Calculated properties

According to HSE06 ΔSCF on r²SCAN+rVV10 geometries, an O atom (in C4H12NO3Si; bonded to H and O; donating an H bond to O) of the adsorbed product of the step O-SiH2(NEt2)* + O3 → O-SiH(NEt2)(OOOH)* (earlier: SiH2(NEt2)2 binds at O-H and loses NEt2 as HNEt2) on hydroxylated α-cristobalite SiO2(101) (single silanols, 4.9 OH/nm²) (adsorbed at an areal density of 0.61/nm²) (remark: not checked against measurements; the product may have lower forms; less sure, as electrons probably drifted into a level that the hole pulls down) has an O 1s BE shift (reference: O attached to O in O3 vapor) of -1.81 eV.
According to PBEsol ΔSCF on r²SCAN geometries, an O atom (bonded to 3 Hf at 2.01 to 2.22 Å; 2.9 Å from the defect's centre; 4.8 Å into the monoclinic HfO2(001) from the electrode's outer plane) at Cl on O's site (2.2 Å into the monoclinic HfO2(001) from the electrode's outer plane) in a stack of m-phase HfO2(001) contacted on both sides by Ti3AlC(001) (remark: atoms' shifts narrowly missed their lab check; one small model of the interface; the stack's own moments are left out; the shift's zero is unsure by a few tenths of an eV) has an O 1s core-level binding-energy shift ΔEB from the mean peak position 3 to 5.5 Å from the metal in monoclinic HfO2(001) with the defect absent of -0.31 eV, an initial-state contribution to the O 1s core-level shift relative to the average line 3 to 5.5 Å from the metal in defect-free monoclinic HfO2(001) of -0.29 eV and a final-state (screening) component of the O 1s binding-energy shift with respect to the mean peak position 3–5.5 Å from the metal in monoclinic HfO2(001) without the defect of -0.02 eV.
At the PBEsol ΔSCF on r²SCAN geometries level, Y_La–Zr_La in hexagonal lanthanum oxide (charge +1, on the O site with 4 La at 2.37 to 2.45 Å, atom: O with 1 Zr at 2.18 Å, 1 Y at 2.52 Å and 4 La at 2.67 to 3.23 Å, 2.2 Å from the defect) (remark: such values missed their lab check) shows an O 1s binding energy shift with respect to the corresponding site in the pristine bulk of 0.47 eV and a ΔEB(O 1s) relative to the perfect-crystal O site average of 0.21 eV.
According to r²SCAN ΔSCF, an O atom (neighbours Zn at 1.89 Å (which has 4 O), Zn at 1.91 Å (4 O), Zn at 2.00 Å (3 O), Zn at 2.04 Å (4 O); 3.69 Å from the defect) at an O vacancy holding one H (charge -1; as H on metal; the missing O was bonded to 1 Ga and 3 Zn; nearest metals Ga at 1.8 Å, Zn at 2.1 Å, Zn at 2.2 Å, Zn at 2.8 Å and Zn at 3.2 Å) in amorphous Ga-Zn oxide (Ga:Zn = 1:2) (remark: not checked against measurements; a learned potential made the glass; metals trap two of the electrons, and in HSE06 such forms are almost never as stable as charge +1; without the cell's charged background, about 0.2 eV higher per unit of positive charge) has an O 1s core-level binding energy shift relative to the O average in the defect-free film of -0.11 eV.
At the r²SCAN ΔSCF on HSE06 geometries level, an O atom (bonded to 2 Al at 1.76 to 1.86 Å and 1 Ga at 2.12 Å; 2.5 Å from the defect's centre; 1.2 Å into the amorphous Al2O3 from the interface) at interstitial H (charge -1; 1.1 Å into the amorphous Al2O3 from the interface) in a stack of amorphous Al2O3 on (-201) β-Ga2O3 (remark: atoms' shifts narrowly missed their lab check; one small model of the interface; the glass has partly ordered; includes this model's interface dipole) shows a total O 1s core-level shift referenced to the mean line of defect-free β-Ga2O3 of -0.62 eV.
According to PBEsol ΔSCF on r²SCAN geometries, Mg_Ga–O_As in zinc-blende gallium arsenide (charge 0, atom: O with 2 Ga at 1.97 Å and 1 Mg at 2.00 Å, part of the defect) (remark: such values missed their lab check; one k-point can split like atoms by about 0.3 eV; less sure, as charge may have moved towards the hole) has a ΔEB(O 1s) relative to O_As (q = +1) of -0.38 eV.
At the HSE06 ΔSCF on r²SCAN geometries level, an O atom (neighbours Zn at 1.95 Å (which has 4 O), In at 2.07 Å (5 O), In at 2.14 Å (6 O), In at 2.25 Å (5 O); 2.55 Å from the defect) at an O vacancy (charge 0; the missing O was bonded to 3 In and 1 Zn; nearest metals Zn at 1.6 Å, In at 2.0 Å, In at 2.0 Å, In at 2.9 Å and In at 3.1 Å) in amorphous indium zinc oxide with an atomic In:Zn ratio of 1:1 (remark: not checked against measurements; a learned potential made the glass) shows an O 1s core-level binding energy shift relative to the O average in the defect-free film of 0.10 eV.
At the r²SCAN ΔSCF level, an O atom (of a hydroxyl; neighbours Zn at 1.96 Å (which has 4 O), In at 2.21 Å (6 O), In at 2.39 Å (6 O); H at 1.009 Å; 1.01 Å from the defect) at interstitial H (charge +1; as a hydroxyl; nearest metals Zn at 2.4 Å, In at 2.6 Å, In at 2.7 Å, In at 2.8 Å and Zn at 2.8 Å) in amorphous indium zinc oxide with an atomic In:Zn ratio of 5:1 (remark: a learned potential made the glass; without the cell's charged background, about 0.2 eV higher per unit of positive charge) shows an O 1s core-level binding energy shift relative to the O average in the defect-free film of 1.28 eV.